## orthorhombic CoNi2Ru3 (Pmmm)
PBEsol results
total magnetic moment per atom: 0.2 Bohr magnetons per atom

## orthorhombic BaCaCu4Si4 (Cmmm)
r2SCAN results
calculated density: 5.163 g cm⁻³
average nearest-neighbor distance: 2.578 angstrom
cell parameter a: 5.909 angstrom
lattice constant b: 9.911 angstrom
c: 5.974 angstrom
⟨dNN⟩ (Cu site, 4-fold coordination): 2.438 angstrom